DFT results

Al8PdCd7Cu8S24 (space group P1) by r2SCANh -> mean atomic volume 20.3 Å3/atom
Hf5SiN3 (space group P6_3mc) by DFT (r2SCAN) -> mean atomic volume 14.2 Å3/atom
Ga4Ge3O12 (space group P2/m) by hybrid DFT (HSE06) -> mean atomic volume 10.3 Å3/atom
HfAl39N40 (space group Cm) by DFT (r2SCAN) -> mean atomic volume 10.5 Å3/atom